First-principles data

Q: What does r²SCAN give for the Si–Mg complex (SiB–MgB) in zinc-blende BN (charge 0, atom: Mg with 4 N at 1.80 to 1.85 Å, part of the defect)?
A: The net Bader charge on Mg in the ground state is 1.55 e.

Q: What does r²SCAN give for the Y–Mg complex (YTi–MgTi) in anatase TiO<sub>2</sub> (I4<sub>1</sub>/amd) (charge -1, atom: Mg with 6 O at 1.91 to 2.10 Å, part of the defect)?
A: The net Bader charge on Mg in the ground state is 1.67 e.

Q: What does r²SCAN give for the Li–Mg complex (Li<sub>i</sub>–Mg<sub>Ga</sub>) in zinc-blende GaAs (F-43m) (charge 0, atom: Mg with 4 As at 2.52 to 2.60 Å and 1 Li at 2.89 Å, part of the defect)?
A: The net Bader charge on Mg in the ground state is 1.53 e.

Q: What does r²SCAN give for Mg_i in amorphous Ru<sub>50</sub>Ti<sub>50</sub> (starting positions at the largest voids, after relaxation, mean over sites) (remark: a learned potential made the glass)?
A: The Bader effective charge of Mg at its stable site, positive for electron loss is 1.51 e, the volume enclosed by the zero-flux surfaces around Mg at its equilibrium site is 5.4 Å3, the m_Mg at the local minimum is 0 Bohr magnetons and the first-neighbour distance of the Mg atom at its local energy minimum is 2.57 Å.

Q: What does r²SCAN give for an extra Mg atom in borophosphosilicate glass with three B and two P to 14 Si (charge +2, mean over cells' lowest sites) (remark: the glass is a bond-switching model)?
A: The Bader charge on the Mg atom is 1.79 e and the total spin moment M<sub>tot</sub> is 0.0 Bohr magnetons.

Q: What does r²SCAN give for interstitial Mg diffusion in Ni<sub>3</sub>Si (Pm-3m)?
A: The Bader charge of Mg in the lowest-energy configuration is 1.61 e, the Mg magnetic moment in the lowest-energy configuration is 0.01 Bohr magnetons, the relaxation volume in the lowest-energy state is 24.4 Å3, the nearest magnesium-nickel separation in the lowest-energy state is 2.51 Å and the nearest magnesium-silicon separation in the lowest-energy state is 2.65 Å.

Task: estimate the r²SCAN result for Mg at the Ru position (MgRu) in RuTi (Pm-3m).
Answer: Bader charge on Mg 1.50 e, μ(Mg) 0 Bohr magnetons, relaxation volume 4.6 Å3, minimum Mg-Ti distance 2.71 Å and minimum Mg-Ru distance 3.05 Å

Q: What does r²SCAN give for Ga on Mg's site next to Sc on Mg's site in MgO (Fm-3m) (charge 0)?
A: The average Bader charge of 2 Mg atoms 3.5 Å from the defect center is 1.66 e.